Simulation summary

Calculations on AlScGa2O6 (space group R3) (R3 order with 88% unlike pairs) with DFT-PBEsol yield an energy relative to the R3 ordering with 75% unlike pairs of 3.154 meV per atom.